Simulation summary

Nb6Ti2Zr (space group No. 12)
functional: DFT (r2SCAN)
lattice constant a: 9.969 Å
unit cell dimension b: 4.659 Å
unit-cell parameter c: 7.307 Å
crystallographic density D_x: 7.495 g/cc
mean distance to the closest neighbouring atom: 2.793 Å
interaxial angle β in the conventional cell: 103.6 °

Zr3SiN (space group No. 63)
functional: PET-MAD-S 1.6 (machine-learned potential)
lowest optical phonon frequency at Γ (imaginary shown as negative): 119.7 1/cm

NiTa4P (space group No. 124), (101) facet, 7.6 Å slab
functional: DFT (r2SCAN)
DOS near E_F (about ±0.2 eV): 0.834 states/eV per atom

BaThP2O8 (space group C2/c), Ge substituting for P, 1 in 8
functional: LC-ωPBE
calculated ε(lowest unoccupied) − ε(highest occupied): 8.012 eV
net spin magnetization integrated over the cell: 1 Bohr magnetons
largest on-site spin moment: 0.687 Bohr magnetons

ordered CuIn0.5Al0.5Te2 (space group No. 121)
functional: HISS
calculated energy gap: 1.50 eV

AlGa2ScO6 (space group No. 15), O-site F (F_O) (next to 1 Al, 1 Ga and 2 Sc), F doping level: 8.33%
functional: hybrid DFT (HSE06)
calculated largest E_g near the Fermi energy: 4.243 eV
calculated ε(lowest unoccupied) − ε(highest occupied): 0.000 eV

NbVO4 (space group No. 60)
functional: DFT (r2SCAN)
V/N: 10.7 A^3/atom

InCuRhNb (space group No. 216)
functional: HISS
calculated energy gap: 0.28 eV

MnCuCs2Cl6 (space group No. 139)
functional: DFT (r2SCAN)
lattice constant a: 7.211 Å
unit-cell parameter c: 9.935 Å
crystallographic density D_x: 3.838 g/cc
mean distance to the closest neighbouring atom: 2.587 Å
closest atom–atom distance: 2.253 Å

CuPbAsF (space group No. 129)
functional: PBEsol+U
DOS near E_F (about ±0.4 eV): 0.334 states/eV per atom

K2BaPtO4 (space group I-4m2)
functional: DFT (r2SCAN)
DOS near E_F (about ±0.4 eV): 0.917 states/eV per atom

Zn6AgZr2 (space group No. 191), neutral vacant Zr site (Vac_Zr), 27-atom supercell, elemental reference states
functional: optB88-vdW
remark: doubtful: it includes the strain energy of another functional's geometry
defect formation energy: 2.73 eV

GaCuHf2 (space group No. 225), (110) facet, 4.6 Å slab
functional: hybrid DFT (HSE06)
DOS near E_F (about ±0.2 eV): 0.954 states/eV per atom

Ti5O2 (space group C2/c), (001) surface, 8.0 Å film
functional: DFT-PBEsol
DOS near E_F (about ±0.2 eV): 0.888 states/eV per atom

WIr2In (space group P4/mmm), (110) surface, 12.1 Å film
functional: hybrid DFT (HSE06)
workfunction: 4.64 eV

InCaN (space group No. 129), (100) facet, 10.9 Å slab
functional: hybrid DFT (HSE06)
calculated energy gap: 0.00 eV